* Yb2Pd2In (P4/mbm, tetragonal): r²SCAN mean Bader charge (Yb) 1.38 e, mean Bader charge (Pd) -1.23 e, mean Bader charge (In) -0.29 e
* Ti2CoCu (P4/mmm, tetragonal): r²SCAN mean Bader charge (Ti) 1.29 e, mean Bader charge (Co) -1.34 e, mean Bader charge (Cu) -1.23 e